First-principles data

According to rev-vdW-DF2, Nb₂PdTe₅Se (Cm, #8) (remark: doubtful: it includes the strain energy of another functional's geometry) has an enthalpy of mixing ΔH_mix from the C2/m end members PdNb₂Se₆ and PdNb₂Te₆ of 8.585 meV atom⁻¹.